Simulation summary

| Compound | Functional | TS Ir···F distance (bond cleavage) [Å] | ν‡ (magnitude of the imaginary frequency, fixed slab) [1/cm] | net atomic Bader charges summed over the adsorbate in the transition state [e] | E_ZPE(TS) − E_ZPE(IS) [eV] |
|---|---|---|---|---|---|
| bond scission of adsorbed IrF4 that gives IrF3* and F* on iridium (100) | rev-vdW-DF2 | 2.15 | 94 | -1.00 | -0.01 |